Calculated properties

r²SCAN with HSE06 band edges run on Na2CuH3 (#64), Sm-for-Na substitution, 8f site at (0, 0.05, 0.15), in equilibrium with the host's decomposition products finished: energy of formation for net charge +2 with the electron chemical potential at the VBM = -1.45 eV, energy of formation for net charge +1 with the electron chemical potential at the VBM = 0.34 eV, energy of formation for net charge 0 with the electron chemical potential at the VBM = 2.92 eV, energy of formation for net charge -1 with the electron chemical potential at the VBM = 6.09 eV, energy of formation for net charge -2 with the electron chemical potential at the VBM = 9.73 eV
HSE06 hybrid DFT run on SrS2 (#140), P-for-S substitution (remark: further charges may be stable) finished: (0/−1) acceptor level above the valence band = 0.55 eV, (0/−1) acceptor level below the conduction band = 1.80 eV
r²SCAN+U run on CaMoSiO5 (#15), (100) face, O termination above O and CaMoSiO finished: local magnetic moment of the topmost Mo atoms = 1.07 Bohr magnetons
r2SCAN meta-GGA run on RuxGe1−xO2 (x = 0.75) (#136), random-alloy phase finished: average Ru–O nearest-neighbor distance = 1.97 Å, average Ge–O nearest-neighbor distance = 1.91 Å
r2SCAN meta-GGA run on Co2Ir3 (#166), (10-11) face, a half-occupied layer of Ir termination above Ir and Co finished: average surface stress (fxx + fyy)/2 (positive in tension) = 1.9 N/m
r²SCAN with HSE06 band edges run on rutile HfO2, N-for-O substitution (remark: further charges may be stable) finished: (0/−1) acceptor level above the valence band = 1.90 eV, (0/−1) acceptor level below the conduction band = 3.73 eV
r²SCAN with HSE06 band edges run on SrCuSeF (#129), O-for-F substitution finished: (0/−1) acceptor level above the valence band = 0.11 eV, (0/−1) acceptor level below the conduction band = 2.38 eV
r²SCAN+rVV10 run on AgGaTeSe (#9), (110) face, Se termination above Ga, from the bulk band edges finished: ionization potential = 5.55 eV
HSE06 hybrid DFT run on AgBiP2S6 (#2), missing Bi atom finished: (−1/−3) transition level above the valence band = 0.76 eV, (−1/−3) transition level below the conduction band = 1.16 eV
HSE06 hybrid DFT run on KNaGdNbO5 (#129), (001) face, a half-occupied layer of K termination above O, from the bulk band edges finished: ionization potential = 4.69 eV
HSE06 hybrid DFT run on zircon-type ZrSiO4, Br diffusing interstitially, 1- charge state (remark: In r2SCAN a form with the displaced host atom further from the guest, or the host further rearranged, lies up to 1.1 eV below the lowest compact form) finished: barrier to migration in the [0 0 1] direction = 0.15 eV
HSE06 hybrid DFT run on beta-Ga2O3 (#12), (20-1) face, a half-occupied layer of Ga termination above 2 O, from the bulk band edges finished: conduction band minimum below the vacuum level = 4.29 eV [observed: Ga2O3 (C2/m): electron affinity = 4 eV (approximate)]
r²SCAN+U run on LaCrTeO6 (#163), (10-10) face, Cr (out of CrTe) termination above a half-occupied layer of O, a half-occupied layer of O, Te (out of CrTe) and La2O4 finished: surface relaxation Δz of the outer Cr atoms (relative to the slab center, outward positive) = -0.27 Å
DD-RSH-CAM run on AgCuZnSiTe4 (#82), missing Ag atom finished: (0/−1) acceptor level above the valence band = 0.04 eV, (0/−1) acceptor level below the conduction band = 1.13 eV
r²SCAN+rVV10 with HSE06 band edges run on h-BN, missing N atom, growth conditions most conducive to defect formation (remark: The perfect crystal gains by a distortion that a defect or a carrier set off in another calculation, so it is probably unstable at 0 K, and these numbers are for the undistorted form) finished: formation energy with the Fermi level at midgap = 4.52 eV
r²SCAN+rVV10 run on MgCdSe2 (#115), (100) face, CdSe termination above MgSe, from the bulk band edges finished: conduction band minimum below the vacuum level = 4.39 eV
r²SCAN+rVV10 with HSE06 band edges run on ZrSe3 (#11), S-for-Se substitution, site 2e, (x, y, z) = (0.74, 0.25, 0.45), μ limit with the lowest defect E_form finished: energy of formation for net charge 0 with the electron chemical potential at the VBM = 0.05 eV
r²SCAN+rVV10 with HSE06 band edges run on antifluorite K2PtCl6 (#225), interstitial Pt (remark: further charges may be stable) finished: number of unpaired spins in charge state +4 = 0.00, number of unpaired spins in charge state +2 = 0.00, number of unpaired spins in charge state +1 = 1, number of unpaired spins in charge state 0 = 0.00, number of unpaired spins in charge state -1 = 1
r2SCAN meta-GGA run on Ho3Ru2Ge3 (#63), (001) face, Ho termination above Ru finished: WF = 3.12 eV
r²SCAN+rVV10 run on rock-salt LaTe (Fm-3m), (111) surface, ending in half a plane of La over Te finished: specific surface energy = 1.17 J/m^2
HSE06 hybrid DFT run on Ag2InAlSe4 (#82), H interstitial finished: (+1/−1) transition level above the valence band = 1.42 eV, (+1/−1) transition level below the conduction band = 0.18 eV
r²SCAN with HSE06 band edges run on Sr4Bi2O9 (#14), missing Sr atom, Wyckoff 4e, x = 0.16, y = 0.0, z = 0.67, equilibrated with the competing phases the compound would decompose into finished: energy of formation for net charge +4 with the electron chemical potential at the VBM = -0.55 eV, energy of formation for net charge +3 with the electron chemical potential at the VBM = -0.16 eV, energy of formation for net charge +2 with the electron chemical potential at the VBM = 0.87 eV, energy of formation for net charge +1 with the electron chemical potential at the VBM = 2.08 eV, energy of formation for net charge -1 with the electron chemical potential at the VBM = 5.84 eV, energy of formation for net charge -2 with the electron chemical potential at the VBM = 6.24 eV
r²SCAN with HSE06 band edges run on BaMgO2 (#63), antisite Mg on the Ba sublattice finished: number of unpaired spins in charge state +1 = 1, number of unpaired spins in charge state 0 = 0.00
r2SCAN meta-GGA run on Mn4Al11 (P-1), dilute Mo solute (remark: it replaces Mn; with a chemical potential of -0.59 eV for the replaced atom) finished: enthalpy of solution from the pure element = -0.76 eV
HSE06 hybrid DFT run on HfZrO4 (#7), Y-for-Zr substitution next to an Al-for-Hf substitution, ordered mixed crystal (remark: the host may rearrange around Al_Hf–Y_Zr(0)) finished: (0/−2) transition level above the valence band = 1.49 eV, (0/−2) transition level below the conduction band = 4.10 eV
r²SCAN with HSE06 band edges run on OsSbSe (#14), Br-for-Se substitution, growth conditions most conducive to defect formation (remark: further charges may be stable) finished: energy of formation for net charge +1 with the electron chemical potential at the VBM = 1.20 eV, energy of formation for net charge 0 with the electron chemical potential at the VBM = 2.31 eV, energy of formation for net charge -1 with the electron chemical potential at the VBM = 3.57 eV
r²SCAN with HSE06 band edges run on beta-SrCN2, Ni-for-Sr substitution finished: ZPL (h⁺ capture at q = -1) = 2.82 eV, reorganization energy for hole capture by the q = -1 defect = 1.44 eV, average phonon energy for hole capture in charge state -1 = 53 meV, classical barrier for nonradiative hole capture in charge state -1 = 0.33 eV, emission peak energy for radiative hole capture in charge state -1 = 1.39 eV, PL FWHM (300 K, hole capture, initial charge -1) = 0.74 eV
HSE06 hybrid DFT run on CdZnSe2 (P-4m2), (100) surface, ending in CdSe over ZnSe, from the bulk band edges finished: ionization potential = 6.13 eV
HSE06 hybrid DFT run on Sr2MnSb2 (#62), (100) face, a half-occupied layer of Sb termination above 2 Sb and Mn, from the bulk band edges finished: conduction band minimum below the vacuum level = 3.65 eV
r2SCAN meta-GGA run on TiGe2O6 (#15) finished: theoretical Eg^dir = 3.87 eV
r2SCAN meta-GGA run on TiGeSi (Fdd2), (001) surface, ending in half a plane of Si over Ti and, on the other side, ending in half a plane of Si over Ge finished: average surface energy = 1.71 J/m^2, mean direction-averaged surface stress (tensile positive) = 0.5 N/m
r2SCAN meta-GGA run on Ca3Al2As4 (#15), (110) face, Ca termination above As finished: specific surface energy = 0.84 J/m^2